Computed values

[DFT (PBEsol)] ordered HfTe0.5Se0.5S, freestanding sheet, +1.5% in-plane biaxial strain: conduction band minimum below the vacuum level = 5.00 eV
[AM05] ordered ScSbS1.5Te1.5, freestanding sheet: conduction band minimum below the vacuum level = 4.17 eV
[DFT-LDA] Bi2Te3 (bismuth telluride), freestanding sheet: conduction band minimum below the vacuum level = 4.59 eV
[MS2] VSSe, freestanding sheet, fixed MoSSe cell: conduction band minimum below the vacuum level = 5.52 eV
[DFT (PBEsol)] CdI2 (cadmium iodide), freestanding sheet, +4% in-plane biaxial strain: conduction band minimum below the vacuum level = 3.95 eV
[HSE06@PBE] BiTeI (bismuth telluroiodide), freestanding sheet, +1.5% in-plane biaxial strain (remark: doubtful): conduction band minimum below the vacuum level = 4.15 eV
[rev-vdW-DF2] ZrSe2, sheet: conduction band minimum below the vacuum level = 5.25 eV
[DFT (PBEsol)] SnO, sheet, -0.5% uniaxial strain along a shortest lattice vector: conduction band minimum below the vacuum level = 2.52 eV
[DFT (PBEsol)] Mo3S5Te, freestanding sheet, +0.5% in-plane biaxial strain (remark: doubtful): conduction band minimum below the vacuum level = 3.67 eV
[PBE0@PBE] Ga6Se5S, sheet (remark: doubtful): conduction band minimum below the vacuum level = 2.97 eV
[DFT-LDA] ordered InSe0.5S0.5, freestanding sheet (remark: doubtful): conduction band minimum below the vacuum level = 4.50 eV
[DFT (PBE)] ordered Sb2S1.5Se1.5, freestanding sheet (remark: doubtful): conduction band minimum below the vacuum level = 4.55 eV